Computed values

Task: estimate the DFT (r2SCAN) result for a sheet of TaPtS3Se (+1% biaxial strain in its plane).
Answer: vacuum work function 5.00 eV

Task: estimate the vdW-DF-cx result for a sheet of TaMo2S5Se (remark: doubtful).
Answer: vacuum work function 5.97 eV

Q: What does DFT-PBEsol give for a sheet of Ag3Ga3S2Se4 (on the lattice of In3Ga3S2Se4) (remark: doubtful)?
A: The vacuum work function is 4.99 eV.

Task: estimate the DFT-PBEsol result for a sheet of HfVSe4 (-0.5% uniaxial strain along a shortest lattice vector).
Answer: vacuum work function 5.33 eV

Q: What does AM05 give for a sheet of TiOCl (titanium(III) oxide chloride)?
A: The vacuum work function is 5.01 eV.

Q: What does rSCAN give for a sheet of PbGeCTe (+1% biaxial strain in its plane) (remark: doubtful)?
A: The vacuum work function is 3.39 eV.

Task: estimate the DFT-PBE result for a sheet of Pt3Se4Te2 (+1% biaxial strain in its plane) (remark: doubtful).
Answer: vacuum work function 4.75 eV

Task: estimate the DFT-PBEsol result for a sheet of FeCoO4.
Answer: vacuum work function 7.47 eV

Task: estimate the DFT-PBEsol result for a sheet of ReSSe.
Answer: vacuum work function 4.27 eV

Task: estimate the DFT (r2SCAN) result for a sheet of MoReSe4.
Answer: vacuum work function 4.47 eV

Task: estimate the DFT-PBEsol result for a sheet of WTe2 (tungsten telluride).
Answer: vacuum work function 4.43 eV

Task: estimate the DFT (LDA) result for a sheet of Zr2S3Se (on the lattice of Mo2S3Se) (remark: doubtful).
Answer: vacuum work function 5.74 eV

Task: estimate the DFT-PBEsol result for a sheet of CuO.
Answer: vacuum work function 4.96 eV

Q: What does DFT (LDA) give for a sheet of FeBiSbTe4?
A: The vacuum work function is 4.58 eV.

Q: What does DFT-PBEsol give for a sheet of RuPd4AlI2 (+2% biaxial strain in its plane)?
A: The vacuum work function is 4.79 eV.

Task: estimate the DFT-PBEsol result for a sheet of NiO8F2.
Answer: vacuum work function 7.09 eV

Task: estimate the rSCAN result for a sheet of MoReS2Se2 (+4.5% uniaxial strain in its plane, at right angles to a shortest lattice vector) (remark: doubtful).
Answer: vacuum work function 5.08 eV

Q: What does DFT-PBEsol give for a sheet of ZrSnS2Se2?
A: The vacuum work function is 6.14 eV.

Q: What does DFT-PBEsol give for a sheet of Re2SSe3 (remark: doubtful)?
A: The vacuum work function is 4.42 eV.

Q: What does DFT-PBE give for a sheet of GeSnTe4?
A: The vacuum work function is 5.05 eV.

Q: What does PW91 give for a sheet of Hf3TaSe8?
A: The vacuum work function is 5.01 eV.

Task: estimate the DFT-PBEsol result for a sheet of WMo3SeTe7 (+1.5% biaxial strain in its plane) (remark: doubtful).
Answer: vacuum work function 4.59 eV

Q: What does rev-vdW-DF2 give for a sheet of TiMoTe4 (remark: doubtful)?
A: The vacuum work function is 5.09 eV.

Q: What does SCAN give for a sheet of NbSe2 (niobium(IV) selenide)?
A: The vacuum work function is 5.66 eV.

Task: estimate the DFT (r2SCAN) result for a sheet of WMoReS6.
Answer: vacuum work function 4.33 eV

Task: estimate the DFT-PBE result for a sheet of WTaTe4.
Answer: vacuum work function 4.78 eV

Q: What does DFT-PBEsol give for a sheet of Fe2STe (+4.8% uniaxial strain in its plane, at right angles to a shortest lattice vector) (remark: doubtful)?
A: The vacuum work function is 4.38 eV.

Q: What does DFT-PBE give for a sheet of HfSn2Te3S2Se (+0.5% biaxial strain in its plane)?
A: The vacuum work function is 5.49 eV.

Q: What does DFT (r2SCAN) give for a sheet of GaSb (remark: doubtful)?
A: The vacuum work function is 5.19 eV.

Q: What does DFT-PBEsol give for a sheet of WMoS4?
A: The vacuum work function is 5.67 eV.

Q: What does DFT-PBEsol give for a sheet of CrNbSe4 (+1.2% biaxial strain in its plane)?
A: The vacuum work function is 5.15 eV.

Q: What does DFT (LDA) give for a sheet of ZrTe5 (zirconium pentatelluride) (+1.6% biaxial strain in its plane)?
A: The vacuum work function is 4.77 eV.